Computed values

At the transition-state theory on r²SCAN+rVV10 level, the reaction Ru(chd)(CO)3 → C9H7O3Ru* + H* (by C-H scission; Ru(chd)(CO)3 = tricarbonyl(1,3-cyclohexadiene)ruthenium) on bare Pt(111) surface (10 Pa gas pressure, 1.07 nm² cell) (remark: this method missed its lab check on sticking probabilities; assumes that the H is carried off; its electronic state is in doubt; other bonds change too; the adsorbed molecule has a nearly broken bond; with estimated vibrations) shows a log10(net TOF / s⁻¹) at 150 °C, without competing reactions of 4.2, a log10(net TOF / s⁻¹) at 250 °C, without competing reactions of 4.2, a log10(net TOF / s⁻¹) at 350 °C, without competing reactions of 4.1 and a log10(net TOF / s⁻¹) at 450 °C, without competing reactions of 4.1.